Calculated properties

W [Im3̄m], ordered substitutional alloy with Pd occupying 1/16 of the W sites, uncharged W₁₅Pd ordered cell, symmetry Pm-3m, pulled along [100] under uniaxial stress by DFT (r2SCAN) → true stress at 15% tensile strain 24.7 GPa, true stress at 17.5% tensile strain 23.7 GPa
cubic Cu [Fm3̄m], under uniaxial strain perpendicular to (100), in-plane lattice parameters fixed by DFT (PBEsol) (remark: past the first instability in r2SCAN) → true stress at 15% tensile strain 21.2 GPa
Mo [Im3̄m], ordered substitutional alloy with Li occupying 1/16 of the Mo sites, uncharged Mo₁₅Li ordered cell, symmetry Pm-3m, pulled along [100] under uniaxial stress by RPBE → true stress at 13.3% tensile strain 23.7 GPa, true stress at 15% tensile strain 23.2 GPa, true stress at 17.5% tensile strain 20.3 GPa